First-principles data

* gas-phase reaction SeH(NEtMe) → SeH + NEtMe: a collision-limit estimate on PBE0-D3(BJ) (remark: not checked against measurements) maximum possible log10 k∞ at 200 °C, k∞ in s⁻¹ -3.1, maximum possible log10 k∞ at 300 °C, k∞ in s⁻¹ 0.6, maximum possible log10 k∞ at 400 °C, k∞ in s⁻¹ 3.2
* the gas-phase reaction La(iBu)Cl2 → LaCl2 + iBu: a collision-limit estimate on ωB97M-V//PBE0-D3(BJ) (remark: not checked against measurements) maximum possible log10 k∞ at 200 °C, k∞ in s⁻¹ -12.4, maximum possible log10 k∞ at 300 °C, k∞ in s⁻¹ -6.8, maximum possible log10 k∞ at 400 °C, k∞ in s⁻¹ -2.8
* gas-phase reaction CoCp2 → CoCp + Cp: a collision-limit estimate on r2SCAN-D4//PBE0-D3(BJ) (remark: not checked against measurements; a ground state's spin is unsure) maximum possible log10 k∞ at 200 °C, k∞ in s⁻¹ -22.7, maximum possible log10 k∞ at 300 °C, k∞ in s⁻¹ -15.2, maximum possible log10 k∞ at 400 °C, k∞ in s⁻¹ -10.0
* the gas-phase reaction Sc(iPr)Cl2 → ScCl2 + iPr: a collision-limit estimate on CCSD(T)//PBE0-D3(BJ) (remark: not checked against measurements) maximum possible log10 k∞ at 200 °C, k∞ in s⁻¹ -11.3, maximum possible log10 k∞ at 300 °C, k∞ in s⁻¹ -6.0, maximum possible log10 k∞ at 400 °C, k∞ in s⁻¹ -2.3
* the gas-phase reaction WOF4(OMe2) → WOF4 + Me2O: a collision-limit estimate on CCSD(T)//PBE0-D3(BJ) (remark: not checked against measurements) maximum possible log10 k∞ at 200 °C, k∞ in s⁻¹ 7.4, maximum possible log10 k∞ at 300 °C, k∞ in s⁻¹ 9.2, maximum possible log10 k∞ at 400 °C, k∞ in s⁻¹ 10.4
* the gas-phase reaction Ti(NMe2)3(OAc) → Ti(NMe2)3 + OAc: a collision-limit estimate on r2SCAN-D4//PBE0-D3(BJ) (remark: not checked against measurements) maximum possible log10 k∞ at 200 °C, k∞ in s⁻¹ -31.4, maximum possible log10 k∞ at 300 °C, k∞ in s⁻¹ -22.5, maximum possible log10 k∞ at 400 °C, k∞ in s⁻¹ -16.2
* gas-phase reaction ZnCl(iPr-amd) → ZnCl + iPr-amd, iPr-amd: N,N'-diisopropylacetamidinato: a collision-limit estimate on ωB97M-V//PBE0-D3(BJ) (remark: not checked against measurements; unsure, as CCSD(T) disagrees) maximum possible log10 k∞ at 200 °C, k∞ in s⁻¹ -21.6, maximum possible log10 k∞ at 300 °C, k∞ in s⁻¹ -14.5, maximum possible log10 k∞ at 400 °C, k∞ in s⁻¹ -9.5
* gas-phase reaction [Pb(OtBu)2]2 → 2 Pb(OtBu)2: a collision-limit estimate on ωB97M-V//PBE0-D3(BJ) (remark: not checked against measurements) maximum possible log10 k∞ at 200 °C, k∞ in s⁻¹ -0.1, maximum possible log10 k∞ at 300 °C, k∞ in s⁻¹ 3.6, maximum possible log10 k∞ at 400 °C, k∞ in s⁻¹ 6.1
* gas-phase reaction SiCl2(PH3) → SiCl2 + PH3: a collision-limit estimate on ωB97M-V//PBE0-D3(BJ) (remark: not checked against measurements; at the collision or kT/h limit) maximum possible log10 k∞ at 200 °C, k∞ in s⁻¹ 13.0, maximum possible log10 k∞ at 300 °C, k∞ in s⁻¹ 13.1, maximum possible log10 k∞ at 400 °C, k∞ in s⁻¹ 13.1
* gas-phase reaction NiF → Ni + F: a collision-limit estimate on PBE0-D3(BJ) (remark: not checked against measurements; a ground state's spin is unsure) maximum possible log10 k∞ at 200 °C, k∞ in s⁻¹ -29.5, maximum possible log10 k∞ at 300 °C, k∞ in s⁻¹ -21.7, maximum possible log10 k∞ at 400 °C, k∞ in s⁻¹ -16.2
* gas-phase reaction TaCl4(OH) → TaCl3(OH) + Cl: a collision-limit estimate on ωB97M(2)//PBE0-D3(BJ) (remark: not checked against measurements) maximum possible log10 k∞ at 200 °C, k∞ in s⁻¹ -23.6, maximum possible log10 k∞ at 300 °C, k∞ in s⁻¹ -16.5, maximum possible log10 k∞ at 400 °C, k∞ in s⁻¹ -11.4
* gas-phase reaction Co(dmp)3 → Co(dmp)2 + dmp, dmp: 3-dimethylaminopropyl: a collision-limit estimate on ωB97M-V//PBE0-D3(BJ) (remark: not checked against measurements; a ground state's spin is unsure) maximum possible log10 k∞ at 200 °C, k∞ in s⁻¹ 9.5, maximum possible log10 k∞ at 300 °C, k∞ in s⁻¹ 11.7
* gas-phase reaction P(SMe)3 → P(SMe)2 + SMe: a collision-limit estimate on ωB97M(2)//PBE0-D3(BJ) (remark: not checked against measurements) maximum possible log10 k∞ at 200 °C, k∞ in s⁻¹ -9.5, maximum possible log10 k∞ at 300 °C, k∞ in s⁻¹ -4.5, maximum possible log10 k∞ at 400 °C, k∞ in s⁻¹ -1.0
* gas-phase reaction SiH3(OtBu) → SiH3 + OtBu: a collision-limit estimate on PBE0-D3(BJ) (remark: not checked against measurements) maximum possible log10 k∞ at 200 °C, k∞ in s⁻¹ -29.6, maximum possible log10 k∞ at 300 °C, k∞ in s⁻¹ -21.2, maximum possible log10 k∞ at 400 °C, k∞ in s⁻¹ -15.3
* gas-phase reaction Rh(allyl)(CO)2 → Rh(CO)2 + allyl: a collision-limit estimate on ωB97M-V//PBE0-D3(BJ) (remark: not checked against measurements) maximum possible log10 k∞ at 200 °C, k∞ in s⁻¹ -15.4, maximum possible log10 k∞ at 300 °C, k∞ in s⁻¹ -9.2, maximum possible log10 k∞ at 400 °C, k∞ in s⁻¹ -4.8
* gas-phase reaction HfCl3(OEt) → HfCl2(OEt) + Cl: a collision-limit estimate on r2SCAN-D4//PBE0-D3(BJ) (remark: not checked against measurements) maximum possible log10 k∞ at 200 °C, k∞ in s⁻¹ -38.8, maximum possible log10 k∞ at 300 °C, k∞ in s⁻¹ -28.9, maximum possible log10 k∞ at 400 °C, k∞ in s⁻¹ -22.0
* the gas-phase reaction Hf(MeCp)(OH)3 → Hf(MeCp)(OH)2 + OH: a collision-limit estimate on ωB97M(2)//PBE0-D3(BJ) (remark: not checked against measurements) maximum possible log10 k∞ at 200 °C, k∞ in s⁻¹ -39.1, maximum possible log10 k∞ at 300 °C, k∞ in s⁻¹ -29.2, maximum possible log10 k∞ at 400 °C, k∞ in s⁻¹ -22.3
* gas-phase reaction Nb(NEtMe)5 → Nb(NEtMe)4 + NEtMe: a collision-limit estimate on ωB97M(2)//PBE0-D3(BJ) (remark: not checked against measurements) maximum possible log10 k∞ at 200 °C, k∞ in s⁻¹ -3.1, maximum possible log10 k∞ at 300 °C, k∞ in s⁻¹ 1.2, maximum possible log10 k∞ at 400 °C, k∞ in s⁻¹ 4.2
* gas-phase reaction Ta(OH)5 → Ta(OH)4 + OH: a collision-limit estimate on r2SCAN-D4//PBE0-D3(BJ) (remark: not checked against measurements) maximum possible log10 k∞ at 200 °C, k∞ in s⁻¹ -32.9, maximum possible log10 k∞ at 300 °C, k∞ in s⁻¹ -23.9, maximum possible log10 k∞ at 400 °C, k∞ in s⁻¹ -17.6
* gas-phase reaction SiF3(OSiH3) → SiF2(OSiH3) + F: a collision-limit estimate on PBE0-D3(BJ) (remark: not checked against measurements) maximum possible log10 k∞ at 200 °C, k∞ in s⁻¹ -54.9, maximum possible log10 k∞ at 300 °C, k∞ in s⁻¹ -42.2, maximum possible log10 k∞ at 400 °C, k∞ in s⁻¹ -33.4
* gas-phase reaction YCp2(NMe2) → YCp2 + NMe2: a collision-limit estimate on ωB97M(2)//PBE0-D3(BJ) (remark: not checked against measurements) maximum possible log10 k∞ at 200 °C, k∞ in s⁻¹ -18.7, maximum possible log10 k∞ at 300 °C, k∞ in s⁻¹ -11.9, maximum possible log10 k∞ at 400 °C, k∞ in s⁻¹ -7.2
* gas-phase reaction HfMe2 → HfMe + Me: a collision-limit estimate on ωB97M(2)//PBE0-D3(BJ) (remark: not checked against measurements; spin-orbit coupling is treated only roughly) maximum possible log10 k∞ at 200 °C, k∞ in s⁻¹ -16.7, maximum possible log10 k∞ at 300 °C, k∞ in s⁻¹ -10.8, maximum possible log10 k∞ at 400 °C, k∞ in s⁻¹ -6.7
* gas-phase reaction RuCpMe(CO)2 → RuCp(CO)2 + Me: a collision-limit estimate on ωB97M-V//PBE0-D3(BJ) (remark: not checked against measurements) maximum possible log10 k∞ at 200 °C, k∞ in s⁻¹ -6.9, maximum possible log10 k∞ at 300 °C, k∞ in s⁻¹ -2.4, maximum possible log10 k∞ at 400 °C, k∞ in s⁻¹ 0.7
* gas-phase reaction [GaH2Me]2 → 2 GaH2Me: a collision-limit estimate on CCSD(T)//PBE0-D3(BJ) (remark: not checked against measurements) maximum possible log10 k∞ at 200 °C, k∞ in s⁻¹ 6.0, maximum possible log10 k∞ at 300 °C, k∞ in s⁻¹ 8.0, maximum possible log10 k∞ at 400 °C, k∞ in s⁻¹ 9.4
* gas-phase reaction Ba(OEt)2 → Ba(OEt) + OEt: a collision-limit estimate on ωB97M-V//PBE0-D3(BJ) (remark: not checked against measurements) maximum possible log10 k∞ at 200 °C, k∞ in s⁻¹ -24.4, maximum possible log10 k∞ at 300 °C, k∞ in s⁻¹ -16.8, maximum possible log10 k∞ at 400 °C, k∞ in s⁻¹ -11.5
* gas-phase reaction NbCl4(SMe) → NbCl4 + SMe: a collision-limit estimate on CCSD(T)//PBE0-D3(BJ) (remark: not checked against measurements) maximum possible log10 k∞ at 200 °C, k∞ in s⁻¹ -3.7, maximum possible log10 k∞ at 300 °C, k∞ in s⁻¹ 0.2, maximum possible log10 k∞ at 400 °C, k∞ in s⁻¹ 2.9
* gas-phase reaction [Mg(SiMe3)2]2 → 2 Mg(SiMe3)2: a collision-limit estimate on ωB97M(2)//PBE0-D3(BJ) (remark: not checked against measurements) maximum possible log10 k∞ at 200 °C, k∞ in s⁻¹ 12.3
* gas-phase reaction Cr(hfac)3 → Cr(hfac)2 + hfac, hfac: hexafluoroacetylacetonato: a collision-limit estimate on ωB97M(2)//PBE0-D3(BJ) (remark: not checked against measurements) maximum possible log10 k∞ at 200 °C, k∞ in s⁻¹ -16.2, maximum possible log10 k∞ at 300 °C, k∞ in s⁻¹ -9.5, maximum possible log10 k∞ at 400 °C, k∞ in s⁻¹ -4.8
* the gas-phase reaction Sn(NMe2)3(OH) → Sn(NMe2)3 + OH: a collision-limit estimate on ωB97M(2)//PBE0-D3(BJ) (remark: not checked against measurements) maximum possible log10 k∞ at 200 °C, k∞ in s⁻¹ -23.3, maximum possible log10 k∞ at 300 °C, k∞ in s⁻¹ -16.2, maximum possible log10 k∞ at 400 °C, k∞ in s⁻¹ -11.2
* gas-phase reaction CaCp2 → CaCp + Cp: a collision-limit estimate on r2SCAN-D4//PBE0-D3(BJ) (remark: not checked against measurements) maximum possible log10 k∞ at 200 °C, k∞ in s⁻¹ -22.7, maximum possible log10 k∞ at 300 °C, k∞ in s⁻¹ -15.3, maximum possible log10 k∞ at 400 °C, k∞ in s⁻¹ -10.1
* the gas-phase reaction [Zr(SH)4]2 → 2 Zr(SH)4: a collision-limit estimate on r2SCAN-D4//PBE0-D3(BJ) (remark: not checked against measurements) maximum possible log10 k∞ at 200 °C, k∞ in s⁻¹ 7.2, maximum possible log10 k∞ at 300 °C, k∞ in s⁻¹ 9.5, maximum possible log10 k∞ at 400 °C, k∞ in s⁻¹ 11.1
* gas-phase reaction SbBr2 → SbBr + Br: a collision-limit estimate on r2SCAN-D4//PBE0-D3(BJ) (remark: not checked against measurements) maximum possible log10 k∞ at 200 °C, k∞ in s⁻¹ -14.2, maximum possible log10 k∞ at 300 °C, k∞ in s⁻¹ -9.1, maximum possible log10 k∞ at 400 °C, k∞ in s⁻¹ -5.4